Calculations on TaZn₂ in P6₃/mmc, no. 194 with MVS yield a density of states N(E) averaged over approximately EF ± 0.4 eV of 0.500 states/eV per atom.
With r2SCAN, we obtain for substitutional W on the Mo site in Chevrel-phase Mo₆BiSe₈ (1 out of 12) (remark: doubtful: the cells may differ in a second way, such as a distortion that only some of them made, so their differences needn't come from the stated change) a density of states N(E) averaged over approximately EF ± 0.4 eV of 0.361 states/eV per atom.
Calculations on Ta₄W₃Ir in Pmmm, no. 47 with HSE12s yield a density of states N(E) averaged over approximately EF ± 0.4 eV of 0.415 states/eV per atom, a shear modulus (VRH average) of 112.4 GPa, a Young's modulus E in the Hill approximation of 297.4 GPa and a ν_VRH of 0.323.
Calculations on substitutional vanadium on the W site in Nb₄W₂C₅ in C2, no. 5 (16.7% V substitution) with PBEsol yield a density of states N(E) averaged over approximately EF ± 0.4 eV of 0.396 states/eV per atom.
With r2SCAN, we obtain for NiAl₂O₄ in I4₁/amd, no. 141 a density of states N(E) averaged over approximately EF ± 0.4 eV of 0.433 states/eV per atom, a near-EF spin polarization of -100 % and a maximum spin magnetic moment on a single atom of 1.644 μ_B.
With r²SCAN+D3(BJ)-ATM+SOC, we obtain for a neutral Ag vacancy in AgInBi in F-43m (24-atom cell) a density of states N(E) averaged over approximately EF ± 0.4 eV of 0.456 states/eV per atom.
Calculations on Nb₂V₃Fe in P6₃/mmc, no. 194 with r2SCAN yield a density of states N(E) averaged over approximately EF ± 0.4 eV of 0.888 states/eV per atom.
Calculations on substitutional Fe on the Co site (next to 2 Ag, 8 Co and 2 Cu) in Co₆AgCu in C2/m, no. 12 (1 out of 24) with optB88-vdW yield a density of states N(E) averaged over approximately EF ± 0.4 eV of 1.182 states/eV per atom, a near-EF spin polarization of -71.19 %, a cell spin magnetic moment of 39.92 μ_B and a maximum spin magnetic moment on a single atom of 2.536 μ_B.
Calculations on L21 MnFe₂Si with HLE17 yield a density of states N(E) averaged over approximately EF ± 0.4 eV of 1.041 states/eV per atom, a near-EF spin polarization of -54.99 % and a maximum spin magnetic moment on a single atom of 2.979 μ_B.
With PBEsol, we obtain for MnFe₂Pt₄Ni₄ in Immm, no. 71 a density of states N(E) averaged over approximately EF ± 0.4 eV of 1.138 states/eV per atom, a near-EF spin polarization of -20.99 %, a maximum spin magnetic moment on a single atom of 3.148 μ_B and a mixing enthalpy with respect to Immm Fe₃Pt₄Ni₄ and Immm Mn₃Pt₄Ni₄ of -0.956 meV/atom.
With r²SCAN+rVV10, we obtain for substitutional Zn on the Mn site in MnAl in Pm3̄m, no. 221 (1 out of 16) a density of states N(E) averaged over approximately EF ± 0.4 eV of 0.494 states/eV per atom, a near-EF spin polarization of -38.92 %, a cell spin magnetic moment of 47.6 μ_B and a maximum spin magnetic moment on a single atom of 3.390 μ_B.
With LDA, we obtain for substitutional Hf on the Ti site in TiPd₂ in I4/mmm, no. 139 (1 out of 9) a density of states N(E) averaged over approximately EF ± 0.4 eV of 0.662 states/eV per atom.
With LDA, we obtain for a neutral Cu interstitial in Ca2Pt7CuP3 in I-4m2 (26-atom cell) a density of states N(E) averaged over approximately EF ± 0.4 eV of 0.415 states/eV per atom.
Calculations on ZrTi2Mo in P4/mmm with mBEEF yield a density of states N(E) averaged over approximately EF ± 0.4 eV of 1.412 states/eV per atom.
Calculations on Zr6MnZn5 in Immm with r²SCAN+rVV10 yield a density of states N(E) averaged over approximately EF ± 0.4 eV of 0.522 states/eV per atom.
With HISS, we obtain for neutral antisite Ta on the Ti sublattice (next to 4 Ge and 6 Si) in Ti₃TaGe₂Si₆ in C222, no. 21 (supercell of 48 atoms) a density of states N(E) averaged over approximately EF ± 0.4 eV of 0.201 states/eV per atom.